Calculated properties

Task: estimate the PBEsol on HSE06 geometries result for F replacing O neighboring F replacing O in rutile TiO2 (space group P4_2/mnm) (charge +1, spin 1/2, about C1 symmetry, nucleus: F with 3 Ti at 2.12 to 2.14 Å, part of the defect, 4.06 Å from the atom with the most spin) (remark: this charge is never the stable one; in a test radical the isotropic part was over 25% off the all-electron value).
Answer: isotropic ¹⁹F hyperfine coupling constant -0.04 MHz and ¹⁹F dipolar hyperfine coupling T (A∥ = A_iso + 2T) 0.46 MHz

Q: What does rev-vdW-DF2 give for HCHO on O/Ru(0001) at an O precoverage of 11.8 atoms/nm² (supercell area of 1.02 nm²) (remark: this method missed its lab check on clean surfaces)?
A: The energy of adsorption (negative = exothermic) is -0.51 eV and the E_ads − E_ads(clean surface), positive if weaker is 0.88 eV.

Task: estimate the HSE06 on r2SCAN geometries result for an O atom (bonded to 2 Ga and 1 Zn at 1.82 to 2.10 Å) in amorphous indium gallium zinc oxide with an atomic ratio of In:Ga:Zn = 1:3:6 (sample 5, generated by quenching, no defect introduced) (remark: such values missed their lab check; a learned potential made the glass).
Answer: ¹⁷O quadrupolar coupling constant C_Q 6.35 MHz

Task: estimate the LAK on r2SCAN geometries result for an O atom (bonded to 2 In, 1 Ga and 1 Zn; 3.44 Å from the defect) at an O vacancy with one H 3.2 Å away (charge -1; as H on metal; the missing O was bonded to 2 In, 1 Ga and 1 Zn; the metals nearest to the vacant site are Ga at 1.5 Å, In at 1.9 Å, In at 2.1 Å, Ga at 3.7 Å and In at 3.8 Å) in amorphous indium gallium zinc oxide with an atomic ratio of In:Ga:Zn = 4:1:1 (remark: such values missed their lab check; a learned potential made the glass; it may ionize in a larger cell; metals trap two of the electrons, and in HSE06 such forms are almost never as stable as charge +1; includes a lasting rearrangement of the glass).
Answer: ¹⁷O quadrupolar coupling constant C_Q -1.82 MHz

Task: estimate the r2SCAN+rVV10 result for a cluster of 4 Rh atoms on Si(111) with each top Si atom bonded to one CH3 (remark: this method missed its lab check; reactions weren't searched for, so a lower one may exist).
Answer: ΔE (surface-bond-breaking vs lowest-energy intact configuration) 9.92 eV

Task: estimate the rev-vdW-DF2 result for Ni(EtCp) adsorbed on Al-terminated NiAl(100).
Answer: shortest adsorbate-to-substrate Ni–Al bond distance 2.45 angstrom, nearest-neighbor distance from adsorbate Ni to surface Ni 2.76 angstrom, maximum C-C bond length within the adsorbate 1.53 angstrom and d_max(Ni-C) within the adsorbate 2.17 angstrom

Q: What does rev-vdW-DF2 give for OOH on PF3/Mo(110) at a precoverage of 3.6 PF3/nm² (supercell area of 1.12 nm²) (remark: this method missed its lab check on clean surfaces; only a state on top of the layer, and a chemisorbed one may have been missed)?
A: The formation energy with H2O(g) and H2(g) as reference states is 4.75 eV.

Q: What does r2SCAN+rVV10 give for Mg/W co-doped tetragonal ZrO2 (P42/nmc) with 6.25% Mg and 6.25% W on the cation sites (stress-free, Zr28Mg2W2O64 SQS supercell, one configuration) (remark: not checked against measurements; the tetragonal cell is distorted, and is tetragonal only on average)?
A: The pseudocubic short-axis length is 5.071 angstrom, the b_pc (a_pc ≤ b_pc ≤ c_pc) is 5.079 angstrom and the length of the longest pseudocubic cell edge is 5.248 angstrom.

Task: estimate the r²SCAN result for an In atom (bonded to 6 O at 2.03 to 2.41 Å) in amorphous indium gallium zinc oxide with an atomic ratio of In:Ga:Zn = 1:4:1 (sample 4, generated by quenching, no defect introduced) (remark: such values missed their lab check, which had only other elements; a learned potential made the glass).
Answer: ¹¹⁵In nuclear quadrupole coupling constant (C_Q) -252 MHz and η (EFG) 0.39

Task: estimate the DFT-LDA result for ZnO (wurtzite), Ca content 8.33% of cation sites (film orientation (0001), biaxial strain -1%, one Zn44Ca4O48 SQS, switching path: uniform, via layered hexagonal) (remark: the same calculation in r2SCAN+rVV10 missed its lab check; real films switch at far lower fields).
Answer: intrinsic E_c from the steepest slope of the path (forward) 34.3 MV/cm and homogeneous-switching coercive field from the path's steepest slope, backward 34.1 MV/cm

Q: What does r2SCAN+rVV10 give for a slab model of the monoclinic ZrO2 (111) surface (P21/c, free-standing, 6 cation layers) (unpassivated slab, 1 La in place of Zr and 1 interstitial H per 49 Å² in-plane cell, dopants in the topmost cation layer) (remark: this method missed its lab check)?
A: The ΔE_seg referenced to the film's central layers (negative if exothermic) is -2.518 eV per La.

Task: estimate the HISS result for an Al vacancy near the interface of SiO2 on the polar faces of Al0.25Ga0.75N (5.8 Å into the Al0.25Ga0.75N from interface 1, the metal face, (0001), of Al0.25Ga0.75N against SiO2, at a site bonded to 4 N) (remark: one site in one model; a broken-symmetry spin state; the same calculation in HSE06 missed its lab check).
Answer: U_eff (q = 0) 0.46 eV

Q: What does r2SCAN+rVV10 give for PH3 adsorbed on fluorinated α-Al2O3(1-102), with 8.2 terminal F and 8.2 bridging F per nm² (coverage 0.82 per nm², intact) (remark: not checked against measurements; the surface is metastable, as it has a lower form; a bond of the surface opens)?
A: The adsorption energy, defined as E(adsorbate/surface) − E(surface) − E(free adsorbate) is -0.63 eV.

Q: What does r2SCAN on HSE06 geometries give for Pb on Si's site in β-Si3N4 (space group P63/m) (charge -1, spin 1/2, about Cs symmetry, nucleus: N with 2 Si at 1.66 Å and 1 Pb at 2.13 Å, 2.13 Å from the atom with the most spin) (remark: this charge is never the stable one; in a test radical the isotropic part was over 25% off the all-electron value)?
A: The ¹⁴N Fermi contact hyperfine constant is 37.3 MHz and the axial part b of the ¹⁴N hyperfine interaction (A∥ = a_iso + 2b) is 5.14 MHz.

Q: What does GGA-PBEsol give for one Ni adatom at the A step of Re(0001), the step with a square microfacet?
A: The energy change for attachment to the step from the lower terrace, relative to the terrace site is -0.976 eV.

Q: What does r²SCAN give for an O atom (bonded to 1 In and 2 Ga; 3.46 Å from the defect) at an O vacancy holding two H (charge +2; as one H on metal and a hydroxyl; the missing O was bonded to 3 Ga; nearest metals Ga at 1.8 Å, Ga at 2.3 Å, Ga at 2.7 Å, Ga at 3.0 Å and Ga at 3.0 Å) in amorphous In-Ga mixed oxide with a molar In-to-Ga ratio of 1:2 (remark: not checked against measurements; a learned potential made the glass; without the cell's charged background, about 0.2 eV higher per unit of positive charge; with the core hole its sign may differ)?
A: The O 1s XPS binding energy shift (initial-state approximation) referenced to the mean of all O sites in the defect-free film is -0.19 eV and the O 1s BE shift (initial state only, same atom, defective minus pristine) is -0.07 eV.

Task: estimate the HSE result for Zr on Si's site next to a vacancy of O in alpha-quartz SiO2 (space group P3221) (net spin 1 μB at charge +1 and 0 μB at charge 0) (remark: one charge is never the lowest (negative U); such barriers missed their lab check, and real ones can be far lower).
Answer: Marcus barrier for conduction-band electron capture by the +1 charge state 2.20 eV, classical hole-capture energy barrier from the crossing of the configuration-coordinate curves, initial charge 0 0.38 eV and Marcus barrier height for hole trapping at the defect with charge 0 0.24 eV

Q: What does r²SCAN give for Fe replacing Ga neighboring Mg replacing Ga in wurtzite GaN (charge -1, Cs symmetry, local vibrational mode: the highest of 3, in a phonon gap) (remark: its lab check passed, but had no case like this)?
A: The Δω_harm (²⁴Mg → ²⁶Mg at the defect Mg) is -5.7 1/cm.

Q: What does harmonic transition-state theory on r2SCAN+rVV10//rev-vdW-DF2 give for the reaction AlH(N(CH3)3)* → Al(N(CH3)3)* + H* on Al-terminated D023-ZrAl3(110) (remark: the same calculation in rev-vdW-DF2 missed its lab check on barriers)?
A: The log10 of the forward rate constant in s⁻¹ at 200 °C is 8.6, the log10 of the forward rate constant in s⁻¹ at 300 °C is 9.4, the log10 of the forward rate constant in s⁻¹ at 400 °C is 9.9 and the log10 of the reverse rate constant in s⁻¹ at 300 °C, per site at unit coverages is 8.7.

Q: What does r2SCAN ΔSCF on r2SCAN+rVV10 geometries give for a C atom (bonded to 2 H and 2 C; one of 2 alike) of intact adsorbed Ru(EtCp)2 on amorphous HfO2 with 6.7 F per nm² (coverage 0.84 per nm²) (remark: its lab check passed, but had no case like this; one small patch, and a learned potential made the glass; the surface is metastable, as it has a lower form)?
A: The C 1s binding energy (referenced to the vacuum level of the adsorbate-free surface, calibrated to one measured line) is 290.22 eV.

Task: estimate the G0W0@ωB97X-D3(BJ)//ωB97X-D3(BJ) result for gaseous FeI (name: iron monoiodide) (remark: not checked against measurements; a ground state's spin is unsure).
Answer: ionization energy of occupied level 7, counted from the highest, degenerate levels grouped 14.4 eV, ionization energy of occupied level 8, counted from the highest, degenerate levels grouped 15.0 eV, ionization energy of occupied level 9, counted from the highest, degenerate levels grouped 20.3 eV and ionization energy of occupied level 10, counted from the highest, degenerate levels grouped 20.6 eV

Q: What does r²SCAN give for Sc/P co-doped orthorhombic Pbcn HfO2 with 3.12% Sc and 3.12% P on the cation sites (stress-free, Hf30ScPO64 SQS supercell, one configuration) (remark: not checked against measurements)?
A: The total energy difference with respect to the polar Pca2_1 polymorph is 19.9 meV per formula unit.

Task: estimate the r²SCAN result for a Zn atom (bonded to 4 O; 3.11 Å from the defect) at an O vacancy holding two H (charge +2; as one H on metal and a hydroxyl; the missing O was bonded to 1 In, 1 Ga and 1 Zn; nearest metals Ga at 1.7 Å, In at 2.3 Å, Zn at 2.4 Å, In at 3.3 Å and Zn at 3.4 Å) in amorphous In-Ga-Zn oxide (In:Ga:Zn = 2:1:2) (remark: such values missed their lab check; a learned potential made the glass).
Answer: ⁶⁷Zn quadrupole coupling constant (C_Q) 21.2 MHz and η (EFG) 0.49

Q: What does GGA-PBEsol give for the band of the antisymmetric N-C stretch of CH3 bonded to N (mixed with the rock of CH3 bonded to N; the lower in wavenumber of 2 such; one mode per cell) at the reacting site after the step SiMe3* → SiMe2* + Me* (earlier: SiMe3(NMe2) dissociates at its bond to NMe2) on Al(111) (clean) (1.1 nm² surface cell) (remark: such values missed their lab check in r2SCAN+rVV10; the product may have lower forms)?
A: The harmonic wavenumber is 1012 1/cm.